Computed values

With HSE06@PBE, we obtain for Cd$_2$GeZnO$_4$ (space group Amm2) (at p = 6 GPa) a calculated bandgap of 1.75 eV.

With MACE-MPA-0+D3(BJ) (machine-learned potential), we obtain for ZnCdGeO$_4$ (space group Pmma) a modulus of rigidity (Hill average) of 54.82 GPa, an aggregate Young's modulus Y (VRH) of 146.3 GPa, a Poisson's ratio from the Hill-averaged bulk and shear moduli of 0.335, a polycrystalline longitudinal elastic wave velocity v$_l$ of 5.955 km s⁻¹, a shear sound speed (polycrystalline) of 2.968 km s⁻¹ and an elastic Debye temperature θ$_D$ of 433.2 K.

With DFT (PBE), we obtain for CrMnBa$_2$O$_6$ (space group P4/mmm) a ΔH$_f$ of -2.21 eV/atom.

With DFT (PBE), we obtain for ordered TiTe$_{0.25}$Se$_{0.75}$ (space group P$\bar{6}$m2) (keeping the Ti$_4$TeS$_3$ lattice) a DOS near E$_F$ (about ±0.2 eV) of 0.544 states/eV per atom.